- NbSe2Br2 (No. 12), +1.2% biaxial strain in the (001) plane: HSE06@PBE calculated smallest direct gap 1.262 eV
- Sr2TiSnO6 (No. 123), +3.38% shear strain between [001] and [100]: DFT-PBEsol calculated smallest direct gap 3.025 eV
- indium nitride (No. 194): PBE0 calculated smallest direct gap 1.102 eV; vs expt.: InN (wurtzite, P63mc): band gap = 0.7 eV (298 K, approximate)
- BaCaW2O8 (I-4), on the lattice of BaSrW2O8: HSE06@PBE calculated smallest direct gap 6.035 eV